Computed values

At the HSE06 level, the As_Si–C_O pair in low quartz (silica) (M_tot = 1 μ_B at q = +2, M_tot = 0 μ_B at q = +1) (remark: it has rearranged away from the named sites; the same atoms are lower as another defect; such barriers missed their lab check, and real ones can be far lower) shows a classical h⁺ capture barrier (CCD curve crossing, q_initial = +1) of 0.01 eV and a hole capture barrier from Marcus theory (initial charge state +1) of 0.02 eV.